{"compound": "TiV(PO4)2", "space_group": "No. 1", "method": "r²SCAN+U", "energy separation between the spin-up and spin-down valence band maxima [eV]": 0.21, "spin splitting between the conduction band edges [eV]": 0.13}
{"compound": "FrEuSiS4", "space_group": "No. 19", "method": "r²SCAN+rVV10", "energy separation between the spin-up and spin-down valence band maxima [eV]": 0.18, "spin splitting between the conduction band edges [eV]": 3.66}
{"compound": "RbTlMoBr6", "space_group": "P-31c", "method": "r²SCAN+U+rVV10", "energy separation between the spin-up and spin-down valence band maxima [eV]": 0.67, "spin splitting between the conduction band edges [eV]": 2.78}
{"compound": "Ca2RhRuO6", "space_group": "No. 14", "method": "r2SCAN meta-GGA", "energy separation between the spin-up and spin-down valence band maxima [eV]": 0.01, "spin splitting between the conduction band edges [eV]": 1.10}
{"compound": "C4H17MnN3O10S", "space_group": "P-1", "method": "r²SCAN+U+rVV10", "energy separation between the spin-up and spin-down valence band maxima [eV]": 0.57, "spin splitting between the conduction band edges [eV]": 0.02}
{"compound": "TlSnVCl6", "space_group": "P312", "method": "r²SCAN+U+rVV10", "energy separation between the spin-up and spin-down valence band maxima [eV]": 0.48, "spin splitting between the conduction band edges [eV]": 1.49}
{"compound": "V(PO4)F", "space_group": "C2/c", "method": "r²SCAN+U", "energy separation between the spin-up and spin-down valence band maxima [eV]": 0.86, "spin splitting between the conduction band edges [eV]": 0.84}
{"compound": "Na3MoF6", "space_group": "No. 14", "method": "r²SCAN+U", "energy separation between the spin-up and spin-down valence band maxima [eV]": 3.18, "spin splitting between the conduction band edges [eV]": 0.28}
{"compound": "pyrochlore Er2V2O7", "method": "r²SCAN+U", "energy separation between the spin-up and spin-down valence band maxima [eV]": 1.25, "spin splitting between the conduction band edges [eV]": 1.00}
{"compound": "KPu(SO4)2", "space_group": "P-1", "method": "r²SCAN+U", "energy separation between the spin-up and spin-down valence band maxima [eV]": 2.02, "spin splitting between the conduction band edges [eV]": 1.65}
{"compound": "CaNbF6", "space_group": "No. 2", "method": "r2SCAN meta-GGA", "energy separation between the spin-up and spin-down valence band maxima [eV]": 5.50, "spin splitting between the conduction band edges [eV]": 0.45}
{"compound": "Gd11Y5O24", "space_group": "No. 5", "method": "r2SCAN meta-GGA", "energy separation between the spin-up and spin-down valence band maxima [eV]": 0.02, "spin splitting between the conduction band edges [eV]": 0.02}
{"compound": "NbV5(PO4)6", "space_group": "P1", "method": "r²SCAN+U", "energy separation between the spin-up and spin-down valence band maxima [eV]": 0.41, "spin splitting between the conduction band edges [eV]": 0.03}
{"compound": "UTa3O10", "space_group": "Fddd", "method": "r²SCAN+U", "energy separation between the spin-up and spin-down valence band maxima [eV]": 1.21, "spin splitting between the conduction band edges [eV]": 0.30}
{"compound": "AmCl3·6H2O", "space_group": "No. 13", "method": "r²SCAN+rVV10", "energy separation between the spin-up and spin-down valence band maxima [eV]": 1.86, "spin splitting between the conduction band edges [eV]": 2.60}
{"compound": "Rb2Nb6VCl18", "space_group": "No. 148", "method": "r²SCAN+U", "energy separation between the spin-up and spin-down valence band maxima [eV]": 0.01, "spin splitting between the conduction band edges [eV]": 0.00}
{"compound": "K3La2CeS6", "space_group": "No. 12", "method": "r²SCAN+rVV10", "energy separation between the spin-up and spin-down valence band maxima [eV]": 2.04, "spin splitting between the conduction band edges [eV]": 0.05}
{"compound": "Sr11Re4O24", "space_group": "No. 88", "method": "r2SCAN meta-GGA", "energy separation between the spin-up and spin-down valence band maxima [eV]": 2.34, "spin splitting between the conduction band edges [eV]": 0.08}
{"compound": "BaCeAuTeSe2", "space_group": "No. 63", "method": "r²SCAN+rVV10", "energy separation between the spin-up and spin-down valence band maxima [eV]": 0.55, "spin splitting between the conduction band edges [eV]": 0.13}
{"compound": "Cs3Rb3VI8", "space_group": "R-3m", "method": "r²SCAN+U+rVV10", "energy separation between the spin-up and spin-down valence band maxima [eV]": 0.82, "spin splitting between the conduction band edges [eV]": 0.36}
{"compound": "CsIn2PuCl6", "space_group": "No. 5", "method": "r²SCAN+U", "energy separation between the spin-up and spin-down valence band maxima [eV]": 0.54, "spin splitting between the conduction band edges [eV]": 1.21}
{"compound": "LiScPaS4", "space_group": "No. 74", "method": "r2SCAN meta-GGA", "energy separation between the spin-up and spin-down valence band maxima [eV]": 2.21, "spin splitting between the conduction band edges [eV]": 0.15}
{"compound": "PuI2F", "space_group": "R3m", "method": "r²SCAN+rVV10", "energy separation between the spin-up and spin-down valence band maxima [eV]": 1.00, "spin splitting between the conduction band edges [eV]": 1.45}
{"compound": "Cs3LiPa3Se8", "space_group": "No. 166", "method": "r²SCAN+rVV10", "energy separation between the spin-up and spin-down valence band maxima [eV]": 1.45, "spin splitting between the conduction band edges [eV]": 0.19}